hybrid DFT (HSE06) gives an interstitial As atom (As_i) in beta-silicon nitride (space group P6_3/m) (lowest-energy structure on the migration pathway) (remark: not checked against measurements) a minimum principal component of the elastic dipole tensor, charge state -1, Fermi level at the valence band maximum (positive for expansion) of 7.0 eV, an elastic dipole tensor, middle principal component, q = -1, E_F at VBM, positive if the defect expands the lattice of 9.0 eV and a highest principal component of the elastic dipole tensor, P_max (charge state -1, Fermi level at the valence band maximum, positive for expansion of the host) of 11.1 eV.
hybrid DFT (HSE06) gives an Al dopant on a Zn site adjacent to the In vacancy (Al_Zn–V_In) in IGZO (InGaZnO4) (space group P2/m) (ordered cation arrangement, most stable geometry at each charge q) (remark: the supercell may bias an open shell's anisotropy; not checked against measurements) a minimum principal component of the elastic dipole tensor, charge state -1, Fermi level at the valence band maximum (positive for expansion) of -7.7 eV, an elastic dipole tensor, middle principal component, q = -1, E_F at VBM, positive if the defect expands the lattice of -3.7 eV and a highest principal component of the elastic dipole tensor, P_max (charge state -1, Fermi level at the valence band maximum, positive for expansion of the host) of -1.6 eV.
DFT (r2SCAN) predicts that an interstitial Ti atom (Ti_i) in m-zirconia (lowest-energy structure on the migration pathway) (remark: not checked against measurements) has a minimum principal component of the elastic dipole tensor, charge state +2, Fermi level at the valence band maximum (positive for expansion) of -2.3 eV, an elastic dipole tensor, middle principal component, q = +2, E_F at VBM, positive if the defect expands the lattice of 9.1 eV and a highest principal component of the elastic dipole tensor, P_max (charge state +2, Fermi level at the valence band maximum, positive for expansion of the host) of 20.3 eV.
DD-r2SCAN gives F on O's site next to N on O's site in HfO2 (space group Pca21) (in its lowest form at each charge) (remark: not checked against measurements) a minimum principal component of the elastic dipole tensor, charge state -2, Fermi level at the valence band maximum (positive for expansion) of 2.1 eV, an elastic dipole tensor, middle principal component, q = -2, E_F at VBM, positive if the defect expands the lattice of 10.5 eV and a highest principal component of the elastic dipole tensor, P_max (charge state -2, Fermi level at the valence band maximum, positive for expansion of the host) of 22.4 eV.
DD-r2SCAN predicts that a N dopant on an O site adjacent to the O vacancy (N_O–V_O) in θ-alumina (space group C2/m) (minimum-energy configuration at every charge state) (remark: not checked against measurements) has a minimum principal component of the elastic dipole tensor, charge state -1, Fermi level at the valence band maximum (positive for expansion) of -2.2 eV, an elastic dipole tensor, middle principal component, q = -1, E_F at VBM, positive if the defect expands the lattice of 2.4 eV and a highest principal component of the elastic dipole tensor, P_max (charge state -1, Fermi level at the valence band maximum, positive for expansion of the host) of 5.4 eV.
hybrid DFT (HSE06) predicts that a Mo dopant on an In site (Mo_In) in c-indium oxide (minimum-energy configuration at every charge state) (remark: not checked against measurements) has a minimum principal component of the elastic dipole tensor, charge state +3, Fermi level at the valence band maximum (positive for expansion) of 0.6 eV, an elastic dipole tensor, middle principal component, q = +3, E_F at VBM, positive if the defect expands the lattice of 0.8 eV and a highest principal component of the elastic dipole tensor, P_max (charge state +3, Fermi level at the valence band maximum, positive for expansion of the host) of 2.8 eV.
DFT (r2SCAN) gives a W dopant on a Hf site adjacent to an interstitial H atom (W_Hf–H_i) in ordered Hf0.5Zr0.5O2 (space group Pc) (alloy with ordered site occupancies, energetically preferred defect structure taken separately for each charge) (remark: the supercell may bias an open shell's anisotropy; not checked against measurements) a lowest principal elastic dipole moment at charge 0 (positive sign: defect expands the lattice) of -4.0 eV, an intermediate eigenvalue of the elastic dipole tensor in charge state 0 (positive for lattice expansion) of -2.0 eV and a largest principal value of the elastic dipole tensor in charge state 0 (positive for lattice expansion) of 0.0 eV.
DFT (r2SCAN) predicts that a W dopant on a Co site (W_Co) in CaF2-type cobalt disilicide (remark: not checked against measurements) has a lowest eigenvalue of the elastic dipole tensor (positive for lattice expansion) of 3.8 eV, a P_2, elastic dipole tensor eigenvalue with P_1 ≤ P_2 ≤ P_3 (positive for expansion) of 17.6 eV and a largest principal value of the elastic dipole tensor (positive for lattice expansion) of 17.6 eV.
DFT-PBEsol predicts that Ni on Ru's site in hcp Ru (space group P63/mmc) (remark: this method missed its lab check) has a lowest eigenvalue of the elastic dipole tensor (positive for lattice expansion) of -5.2 eV, a P_2, elastic dipole tensor eigenvalue with P_1 ≤ P_2 ≤ P_3 (positive for expansion) of -5.1 eV and a largest principal value of the elastic dipole tensor (positive for lattice expansion) of -5.1 eV.
DFT (r2SCAN) predicts that a Si dopant on an Al site adjacent to a Si dopant on an Al site (Si_Al–Si_Al) in wurtzite aluminum nitride (space group P6_3mc) (minimum-energy configuration at every charge state) (remark: the pair may not be bound; not checked against measurements) has a minimum principal component of the elastic dipole tensor, charge state +2, Fermi level at the valence band maximum (positive for expansion) of -15.0 eV, an elastic dipole tensor, middle principal component, q = +2, E_F at VBM, positive if the defect expands the lattice of -14.8 eV and a highest principal component of the elastic dipole tensor, P_max (charge state +2, Fermi level at the valence band maximum, positive for expansion of the host) of 4.5 eV.
hybrid DFT (HSE06) predicts that substitutional O adjacent to substitutional O (O_C–O_C) in cubic diamond (carbon) (minimum-energy configuration at every charge state) has a minimum principal component of the elastic dipole tensor, charge state +1, Fermi level at the valence band maximum (positive for expansion) of -5.6 eV, an elastic dipole tensor, middle principal component, q = +1, E_F at VBM, positive if the defect expands the lattice of 16.9 eV and a highest principal component of the elastic dipole tensor, P_max (charge state +1, Fermi level at the valence band maximum, positive for expansion of the host) of 25.4 eV.
DFT (r2SCAN) predicts that a B dopant on a C site (B_C) in 4H-silicon carbide (minimum-energy configuration at every charge state) (remark: not checked against measurements) has a lowest principal elastic dipole moment at charge 0 (positive sign: defect expands the lattice) of 0.9 eV, an intermediate eigenvalue of the elastic dipole tensor in charge state 0 (positive for lattice expansion) of 9.7 eV and a largest principal value of the elastic dipole tensor in charge state 0 (positive for lattice expansion) of 9.9 eV.
DFT (r2SCAN) gives Cl on Si's site in diamond cubic Si (space group Fd-3m) (in its lowest form at each charge) (remark: the spin is unsure) a minimum principal component of the elastic dipole tensor, charge state +1, Fermi level at the valence band maximum (positive for expansion) of 3.2 eV, an elastic dipole tensor, middle principal component, q = +1, E_F at VBM, positive if the defect expands the lattice of 7.0 eV and a highest principal component of the elastic dipole tensor, P_max (charge state +1, Fermi level at the valence band maximum, positive for expansion of the host) of 9.1 eV.
DFT-PBEsol gives an interstitial B atom (B_i) in ZB gallium arsenide (lowest-energy structure on the migration pathway) (remark: a rival form or path lies close; the same calculation in r2SCAN missed its lab check) a minimum principal component of the elastic dipole tensor, charge state -1, Fermi level at the valence band maximum (positive for expansion) of -1.7 eV, an elastic dipole tensor, middle principal component, q = -1, E_F at VBM, positive if the defect expands the lattice of 2.2 eV and a highest principal component of the elastic dipole tensor, P_max (charge state -1, Fermi level at the valence band maximum, positive for expansion of the host) of 12.8 eV.
hybrid DFT (HSE06) predicts that a Cu dopant on a Ga site (Cu_Ga) in 3C-gallium phosphide (minimum-energy configuration at every charge state) (remark: not checked against measurements) has a minimum principal component of the elastic dipole tensor, charge state -1, Fermi level at the valence band maximum (positive for expansion) of -6.1 eV, an elastic dipole tensor, middle principal component, q = -1, E_F at VBM, positive if the defect expands the lattice of -0.9 eV and a highest principal component of the elastic dipole tensor, P_max (charge state -1, Fermi level at the valence band maximum, positive for expansion of the host) of -0.9 eV.
DFT (r2SCAN) gives C on N's site next to a vacancy of B in BN (space group F-43m) (in its lowest form at each charge) (remark: not checked against measurements) a lowest principal elastic dipole moment at charge 0 (positive sign: defect expands the lattice) of -0.1 eV, an intermediate eigenvalue of the elastic dipole tensor in charge state 0 (positive for lattice expansion) of 9.2 eV and a largest principal value of the elastic dipole tensor in charge state 0 (positive for lattice expansion) of 9.2 eV.